Simulation summary

KCaSnNbO6 in F-43m by revPBE → theoretical smallest direct gap 3.535 eV
Ca2OBr2 in Cmmm by HSE06@PBE → theoretical smallest direct gap 4.518 eV
Al3PAs2 in P3m1 by HSE06 → theoretical smallest direct gap 2.990 eV
YGaAl2N4 in P-42m by HSE06 → theoretical smallest direct gap 3.873 eV
AlB3N4 in Imm2, at a pressure of 3 GPa by PBE+D3(BJ) → theoretical smallest direct gap 2.965 eV
ZrSiO4 in F-43m by PBE0@PBE → theoretical smallest direct gap 7.250 eV
scandium bismuth aluminum oxide (ScBiAl2O6) in R3, +3% equibiaxial strain in (0001) by HSE06 → theoretical smallest direct gap 4.114 eV
rutile GeO2, +0.5% equibiaxial strain in (001) by GW (G₀W₀@PBEsol) → theoretical smallest direct gap 3.599 eV [observed: unstrained GeO2 (rutile, P42/mnm): band gap 4.68 eV]